Computed values

MgMn2F6 (P42/mnm) was studied in r2SCAN+U shifted to the HSE06 gap, where its onset of direct absorption at 1 per μm equals 6.35 eV, its calculated onset above band gap equals 1.14 eV, its onset of direct absorption at 10 per μm equals 8.40 eV, its direct absorption at 589 nm equals 0.00 per μm and its efficiency of an ideal solar cell 0.5 μm thick by direct absorption equals 0.0 %.
CoBO3 (P-1) was studied in r2SCAN+U shifted to the HSE06 gap, where its onset of direct absorption at 1 per μm equals 3.37 eV, its calculated onset above band gap equals 0.04 eV, its onset of direct absorption at 10 per μm equals 3.42 eV, its direct absorption at 589 nm equals 0.00 per μm and its efficiency of an ideal solar cell 0.5 μm thick by direct absorption equals 1.8 %.
Within r2SCAN+U+rVV10 shifted to the HSE06 gap, tetragonal LiTlFeBr4 (I-4, no. 82) is found to have an onset of direct absorption at 1 per μm of 3.81 eV, a calculated onset above band gap of 0.23 eV, an onset of direct absorption at 10 per μm of 4.78 eV, a direct absorption at 589 nm of 0.00 per μm and an efficiency of an ideal solar cell 0.5 μm thick by direct absorption of 0.3 %.
Within r2SCAN shifted to the HSE06 gap, kroehnkite Na2Cu(SO4)2·2H2O is found to have an onset of direct absorption at 1 per μm of 4.26 eV, a calculated onset above band gap of 0.02 eV, an onset of direct absorption at 10 per μm of 5.22 eV, a direct absorption at 589 nm of 0.00 per μm and an efficiency of an ideal solar cell 0.5 μm thick by direct absorption of 0.0 %.
monoclinic CaAsO2Cl (P21/m, no. 11) was studied in r2SCAN shifted to the HSE06 gap, where its onset of direct absorption at 1 per μm equals 5.43 eV, its calculated onset above band gap equals 0.64 eV, its onset of direct absorption at 10 per μm equals 5.62 eV, its direct absorption at 589 nm equals 0.00 per μm and its efficiency of an ideal solar cell 0.5 μm thick by direct absorption equals 0.0 %.
monoclinic Sn6TaOF15 (Cc, no. 9) was studied in r2SCAN shifted to the HSE06 gap, where its onset of direct absorption at 1 per μm equals 4.81 eV, its calculated onset above band gap equals 0.03 eV, its onset of direct absorption at 10 per μm equals 5.19 eV, its direct absorption at 589 nm equals 0.00 per μm and its efficiency of an ideal solar cell 0.5 μm thick by direct absorption equals 0.0 %.
Within r2SCAN shifted to the HSE06 gap, orthorhombic BaGeOF4 (Pbcm, no. 57) is found to have an onset of direct absorption at 1 per μm of 6.51 eV, a calculated onset above band gap of 0.23 eV, an onset of direct absorption at 10 per μm of 8.14 eV, a direct absorption at 589 nm of 0.00 per μm and an efficiency of an ideal solar cell 0.5 μm thick by direct absorption of 0.0 %.
TlFe(AsO4)2 (I-4m2) was studied in r2SCAN+U shifted to the HSE06 gap, where its onset of direct absorption at 1 per μm equals 3.63 eV, its calculated onset above band gap equals 0.20 eV, its onset of direct absorption at 10 per μm equals 3.81 eV, its direct absorption at 589 nm equals 0.00 per μm and its efficiency of an ideal solar cell 0.5 μm thick by direct absorption equals 0.8 %.